DFT results

Task: estimate the r²SCAN result for lithium tantalate (Cmcm, No. 63).
Answer: average partial charge on lithium by Bader partitioning 0.92 e, average partial charge on tantalum by Bader partitioning 3.06 e and average partial charge on oxygen by Bader partitioning -1.33 e

Q: What does r²SCAN give for PrRuSi (P4/nmm, No. 129)?
A: The resistivity–mean free path product along the worst axis is 18.5 ×10⁻¹⁶ Ω m².

Task: estimate the r²SCAN result for C15H12BrNO (P21).
Answer: electronic band gap at the r2SCAN level without SOC 2.01 eV

Task: estimate the r2SCAN+rVV10 result for K₃La₃HfS₈ (R-3m, No. 166).
Answer: electron density-of-states effective mass 0.80 m0, conduction band effective density of states N_c at 300 K 1.8e+19 cm^-3, energy offset of the second conduction band from the first 0.40 eV, effective mass of holes 1.8 m0, hole density-of-states effective mass 3.4 m0 and effective density of states for holes at T = 300 K 1.6e+20 cm^-3

Task: estimate the r2SCAN+rVV10 result for Y₂MnTe₄ (Fd-3m, No. 227).
Answer: maximum integrated spin magnetization within an atomic sphere 4.41 Bohr magnetons

Q: What does r2SCAN+rVV10 give for C9H4Cl6O4 (P21)?
A: The band gap pressure coefficient is -56.2 meV/GPa, the calculated band-gap deformation potential dE_g/d ln V is 0.65 eV, the calculated direct-gap volume deformation potential a_V is 0.74 eV and the B is 11.5 GPa.

Q: What does r²SCAN give for Ca₂Ni₁₆Ga (R3m, No. 160)?
A: The E_form is -0.09 eV atom⁻¹.

Task: estimate the r²SCAN result for Pt₂Au (P-3m1, No. 164) (remark: metallic, and in good metals electrons carry most of the heat).
Answer: electronic contribution to the thermal conductivity at 300 K (Wiedemann–Franz law) 70 W/mK, Pugh's ratio B/G 5.16, longitudinal sound velocity 3.76 km/s, transverse speed of sound 1.48 km/s, Debye velocity 1.67 km/s, T_D 198 K and glass limit of κ_lat 0.59 W/mK

Q: What does r2SCAN+U give for Gd3MoO7 (P212121)?
A: The minimum Mo–O interatomic distance is 1.84 Å and the minimum Gd–O interatomic distance is 2.23 Å.

Task: estimate the r²SCAN result for Sc5ZrRh6 (Cmmm).
Answer: resistivity–mean free path product along the worst axis 15.3 ×10⁻¹⁶ Ω m²

Task: estimate the r2SCAN+rVV10 shifted to the HSE06 gap result for C₄H₆CaN₆O₈P₂ (P2₁/c, No. 14).
Answer: direct absorption onset at α = 1 μm⁻¹ 6.62 eV, calculated absorption threshold measured from the band-gap energy 0.02 eV, direct absorption onset at α = 10 μm⁻¹ 6.69 eV, direct absorption coefficient at 589 nm 0.00 per μm and ideal solar conversion efficiency of a 0.5 micron thick PV cell without phonon-assisted absorption 0.0 %

Q: What does r²SCAN give for YMnRuP₂ (I-4m2, No. 119)?
A: The Y 4d PDOS per atom integrated over occupied states is 2.3, the normalized first moment of the occupied Y 4d projected density of states about E_F is -3.62 eV, the Mn 3d PDOS per atom integrated over occupied states is 5.8, the normalized first moment of the occupied Mn 3d projected density of states about E_F is -3.19 eV, the Ru 4d PDOS per atom integrated over occupied states is 7.5 and the normalized first moment of the occupied Ru 4d projected density of states about E_F is -3.27 eV.